First-principles data

diamond cubic silicon, Ir_Si, charge state +1 | DFT (PBEsol) (remark: from a small supercell, whose images affect the defect strongly) | nearest-neighbor Ir–Si distance (4 Si atoms) 2.32 Å | spring constant along the Ir–Si axis for each of the 4 nearest Si atoms 10.3 eV/Å²
zinc blende silicon carbide, Ir_C, charge state +1 | hybrid DFT (HSE06) (remark: from a small supercell, whose images affect the defect strongly) | nearest-neighbor Ir–Si distance (4 Si atoms) 2.19 Å | spring constant along the Ir–Si axis for each of the 4 nearest Si atoms 20.5 eV/Å²